Calculated properties

AuNi₂Sn (Amm2) by SOGGA (remark: doubtful: it includes the strain energy of another functional's geometry) → ΔH_f -0.11 eV atom⁻¹
Au₃CrPd₄ (I4/mmm), spins ferromagnetic by DFT (PBEsol) → cell volume per atom 15.3 Å³/atom
TiTaCr2C4 (R-3m) by r2SCAN meta-GGA (remark: doubtful: a missing or small moment may come from starting with too little spin, or none) → near-Fermi-level density of states (DOS, window half-width ≈ 0.2 eV) 0.701 states/eV per atom
HfTiTa2Si8 (P2), +6.75% shear strain between [001] and [010] by rev-vdW-DF2 → near-Fermi-level density of states (DOS, window half-width ≈ 0.4 eV) 0.285 states/eV per atom, energy relative to the unstrained structure 20.64 meV atom⁻¹, σ_shear 6.598 GPa
MnNi₅Zn₆ (Immm) by vdW-DF-cx → near-Fermi-level density of states (DOS, window half-width ≈ 0.4 eV) 0.443 states/eV per atom, near-E_F spin polarization -22.53 %, largest local spin magnetic moment μ_spin 3.083 μ_B
Zr3NbFe2 (P4/mmm) by DFT-LDA → ΔH_f -0.16 eV atom⁻¹
Ni₃Pt₅Si₄ (I4̄2m), I-42m order with 58% unlike pairs by DFT (PBEsol) → ΔH_f -0.63 eV atom⁻¹
KRbU2O6 (Fm-3m), +3% uniaxial strain along [111] by HLE16 → total magnetic moment per atom 0.20 μB/atom